Simulation summary

hexagonal CoMn2Ni in P-6m2, no. 187 was studied in PBEsol (remark: doubtful: two programs disagree under PBEsol), where its near-Fermi-level density of states (DOS, window half-width ≈ 0.2 eV) equals 1.429 states/eV per atom. rhombohedral Cd6Cu in R-3, no. 148 (cell parameters taken from Ag6Cu) was studied in PBEsol, where its near-Fermi-level density of states (DOS, window half-width ≈ 0.2 eV) equals 0.301 states/eV per atom.